First-principles data

r²SCAN predicts that the (001) surface of Hf2NiC (space group Cmcm) (5.1 Å film) has a density of states within about 0.2 eV of the Fermi level of 0.702 states/eV per atom.

HSE predicts that a (100) thin film of Al2 Ga2 Mn3 (around 8 Å in thickness, indices relative to the ordered structure's axes, outermost Al exchanged for Sn) has a density of states within about 0.2 eV of the Fermi level of 0.341 states/eV per atom, a spin polarisation near the Fermi level of -16.33 % and a largest spin moment on one atom of 3.727 μB.